According to r²SCAN, Al<sub>5</sub>Cu<sub>2</sub>Ni<sub>2</sub>Pt (space group P4mm) has a ΔH<sub>f</sub> of -0.55 eV per atom.
According to PBEsol, Cl<sub>6</sub>Na<sub>2</sub>Pu (space group C2/m) has a ΔH<sub>f</sub> of -1.81 eV per atom.
According to PBEsol, Ga<sub>3</sub>In<sub>2</sub> (space group R-3m) has a ΔH<sub>f</sub> of 0.07 eV per atom.
According to PBEsol, MnCrB4 (space group P6/mmm) has a ΔH<sub>f</sub> of -0.35 eV per atom.
At the MS2 level, AlBaLaS<sub>4</sub> (space group P2<sub>1</sub>/m) (remark: doubtful: it includes the strain energy of another functional's geometry) shows a ΔH<sub>f</sub> of -2.01 eV per atom.
According to PBEsol, In<sub>2</sub>Ru (space group P4/mmm) has a ΔH<sub>f</sub> of -0.07 eV per atom.
According to r²SCAN, ScV2Ga4 (space group I4/mmm) has a ΔH<sub>f</sub> of -0.48 eV per atom.
According to LDA, CdMgO<sub>4</sub>Sn<sub>2</sub> (space group Cmmm) (remark: doubtful: it includes the strain energy of another functional's geometry) has a ΔH<sub>f</sub> of -1.50 eV per atom.
According to PET-OMAD-S (machine-learned potential), BaSn<sub>2</sub>Te<sub>3</sub> (space group P-3m1) (P3m1 order with 17% unlike pairs) has a ΔH<sub>f</sub> of -0.74 eV per atom.
According to HSE06, KNbS2 (space group P-6m2) has a ΔH<sub>f</sub> of -1.34 eV per atom.
At the SCAN+rVV10 level, S<sub>5</sub>Se<sub>2</sub>TeZr<sub>4</sub> (space group Cm) shows a ΔH<sub>f</sub> of -1.65 eV per atom.
At the PBEsol level, BiCaO<sub>3</sub> (space group R-3) shows a ΔH<sub>f</sub> of -1.92 eV per atom.
According to MACE-MPA-0 (machine-learned potential), Co<sub>2</sub>CrGa<sub>2</sub>Ir<sub>2</sub>Zn (space group P4mm) has a ΔH<sub>f</sub> of -0.22 eV per atom.
According to MACE-MPA-0 (machine-learned potential), CoRu<sub>6</sub> (space group R-3m) has a ΔH<sub>f</sub> of 0.15 eV per atom.
At the PBEsol level, BaO<sub>6</sub>PbZr<sub>2</sub> (space group Amm2) shows a ΔH<sub>f</sub> of -2.99 eV per atom.
At the SCAN+rVV10 level, S<sub>10</sub>SnZr<sub>4</sub> (space group C2/m) (remark: doubtful: it includes the strain energy of another functional's geometry) shows a ΔH<sub>f</sub> of -1.56 eV per atom.